formula  symmetry  system  experiment  theory  remark  result
AsSbS3  C2/m  -  -  LDA  -  formation energy -0.24 eV/atom
(11-20) Se1 V1 surface  P6_3/mmc  t_film = 3.6 Å  -  r2SCAN+rVV10  not the ground state; doubtful  work function 4.40 eV
Cl1 Cs1  -  (001) film, around 11 angstroms thick, outermost cesium swapped out for silver  -  HSE06  -  VBM depth below vacuum 7.81 eV
Ni2MnIn  Fm-3m  (110) surface, 6.4 Å film  -  MACE-MPA-0 (machine-learned potential)  -  surface energy γ 1.26 J/m²
In4AlAs5  Cm  -  -  PET-MAD-S 1.6 (machine-learned potential)  -  volume per atom 27.3 Å3/atom
(001) rutile SnO2 surface  P4_2/mnm  t_film = 8.1 Å  bulk SnO2 (rutile, P42/mnm): band gap = 3.7 eV  HSE06  -  theoretical energy band gap 1.92 eV
Mg1 O2 Zn1  Cm  Sn incorporated on the Zn sublattice (SnZn) (site 2 of 3), substitution level 1/6  Mg0.5Zn0.5O (alloy): band gap = 4.5 eV (film)  PBEsol  -  theoretical largest energy gap near the Fermi level 0.946 eV; theoretical energy separation between the highest filled and lowest empty states 0.946 eV
ScV2Ni2N5  Cmmm  -  -  r2SCAN  doubtful: it includes the strain energy of another functional's geometry  ΔH_mix relative to ScV4N5 (P4/mmm) and ScNi4N5 (P4/mmm) -76.53 meV per atom
Al3 N6 Sc1 Y2  Pmmm  -  -  PBE  -  effective mass of electrons 0.13 m0
Ge2 O6 Ti1  C2  -  -  LDA+U  -  theoretical energy band gap 4.13 eV
Al2 In2 N5 Y1  R3m  neutral Al antisite on the In site (AlIn) (site 2 of 2), supercell size: 40 atoms, reference: pure elements  -  PET-OMat-S (machine-learned potential)  -  formation enthalpy -2.27 eV
Ge1 N8 Si5  I-4  neutral N vacancy defect (VN) (next to 1 Ge and 2 Si), supercell size: 28 atoms, reference: pure elements  -  LDA  doubtful: it includes the strain energy of another functional's geometry  formation enthalpy 4.70 eV
(11-20) Mg1 N2 Si1 surface  R-3m  t_film = 4.2 Å  -  LDA  doubtful: it includes the strain energy of another functional's geometry  surface energy γ 3.06 J/m²
Ti3Nb2CN4  Cm  Ta substituting for Nb (next to 2 C and 4 N), 25% Ta  -  PBEsol  -  electronic DOS in a window of about ±0.4 eV centered on the Fermi energy 0.396 states/eV per atom
O4 Si1 Sn1  Cmmm  -  -  HSE06@PBE  -  theoretical energy band gap 3.66 eV
Sn3Si5  R3m  In substituting for Sn (site 1 of 3), 1 in 12  -  SevenNet-0 (machine-learned potential)  -  substitution energy 0.30 eV